Simulation summary

At the r²SCAN level, UMo26 [Im-3m] shows a volume per atom of 15.8 Å³/atom.
At the r²SCAN level, LiAlSiC2 [P21/c] shows a volume per atom of 10.7 Å³/atom.
According to r²SCAN, Sc3V2Mn4N3 [I4/mmm] has a volume per atom of 13.0 Å³/atom.
According to r²SCAN, Th2Nb2C3 [C2/m] has a volume per atom of 17.2 Å³/atom.
According to HSE, MgBeF4 [I41/amd] has a volume per atom of 9.7 Å³/atom.
At the r²SCAN level, RuIrTe4 [P21/c] shows a volume per atom of 22.5 Å³/atom.
At the r²SCAN+rVV10 level, BiSb3Te6 [R3m] shows a volume per atom of 33.6 Å³/atom.
According to r²SCAN+rVV10, LiSr3AlAs2Se2 [P2/m] has a volume per atom of 26.0 Å³/atom.
According to r²SCAN, NaAlO2 (sodium metaaluminate) [I-42d] has a volume per atom of 12.1 Å³/atom.
According to r²SCAN+rVV10, LiGe10MoTe8Se4 [P3m1] has a volume per atom of 25.0 Å³/atom.
At the r²SCAN level, Mg11As4Se5 [C2/m] shows a volume per atom of 25.1 Å³/atom.
According to HSEsol, Cs16Ag7Bi8InBr48 [Fm-3m] has a volume per atom of 35.7 Å³/atom.
At the r²SCAN+rVV10 level, La2ZrTe4Se [Pnma] shows a volume per atom of 29.3 Å³/atom.
According to r²SCAN+rVV10, SnGe2As4 [I-4] has a volume per atom of 24.6 Å³/atom.
At the r²SCAN+rVV10 level, Sc2SnTe [I41/amd] shows a volume per atom of 25.3 Å³/atom.
According to rev-vdW-DF2, LuTe2 [P-3m1] has a volume per atom of 32.2 Å³/atom.
At the HSEsol level, Y7Cu16Sc8AsTe32 [Cm] shows a volume per atom of 26.4 Å³/atom.
According to r²SCAN, Co2Pt9 [I4/mmm] has a volume per atom of 14.6 Å³/atom.
According to r²SCANh, BiSb31O48 [P1] has a volume per atom of 17.1 Å³/atom.
At the r²SCAN level, YNi4Zn [P6222] shows a volume per atom of 13.7 Å³/atom.
At the r²SCAN level, La2CuN2 [I4/mmm] shows a volume per atom of 17.4 Å³/atom.
According to r²SCAN+rVV10, MgInAlP2Se [Pc] has a volume per atom of 23.8 Å³/atom.
According to r²SCAN, InGaS3 [P61] has a volume per atom of 23.9 Å³/atom.
At the r²SCAN level, PdAlSi [F-43m] shows a volume per atom of 16.1 Å³/atom.